First-principles data

ZnSnP$_{2}$ in P$\bar{3}$m1 / PBEsol / calculated density: 4.64 g/cm^3 / energy relative to competing phases: 92 meV atom⁻¹ / electronic DOS g(E$_{F}$): 0.17 per eV per atom; vs experimental value: ZnSnP2 (chalcopyrite, I-42d): density 4.527 g/cm³ (X-ray)
CrB-type SrGe / r2SCAN / calculated density: 4.62 g/cm^3 / energy relative to competing phases: -47 meV atom⁻¹ / cohesive energy of the solid: 3.56 eV atom⁻¹ / electronic DOS g(E$_{F}$): 0.26 per eV per atom
SrCu$_{9}$Al$_{4}$ in R$\bar{3}$m / r2SCAN / calculated density: 6.19 g/cm^3 / energy relative to competing phases: 82 meV atom⁻¹ / cohesive energy of the solid: 3.83 eV atom⁻¹ / electronic DOS g(E$_{F}$): 0.27 per eV per atom
Cs$_{2}$RbMg$_{3}$F$_{9}$ in R$\bar{3}$m / r2SCAN+rVV10 / calculated density: 4.29 g/cm^3 / energy relative to competing phases: 17 meV atom⁻¹ / cohesive energy of the solid: 4.61 eV atom⁻¹
ordered Hf$_{0.5}$Zr$_{0.5}$Ni$_{3}$ in P$\bar{6}$m2 / r2SCAN / calculated density: 10.20 g/cm^3 / cohesive energy of the solid: 5.46 eV atom⁻¹ / electronic DOS g(E$_{F}$): 0.296 per eV per atom
Fr3WAsSe3 in Pnma / r2SCAN / calculated density: 5.79 g/cm^3 / energy relative to competing phases: -20 meV atom⁻¹
Y$_{2}$CdGa$_{3}$Ge in Cmmm / r2SCAN / calculated density: 6.60 g/cm^3 / energy relative to competing phases: 141 meV atom⁻¹ / cohesive energy of the solid: 3.61 eV atom⁻¹ / electronic DOS g(E$_{F}$): 0.38 per eV per atom
MgAl$_{2}$Se$_{4}$ in R$\bar{3}$m / r2SCAN+rVV10 / calculated density: 3.90 g/cm^3 / energy relative to competing phases: 23 meV atom⁻¹ / cohesive energy of the solid: 4.00 eV atom⁻¹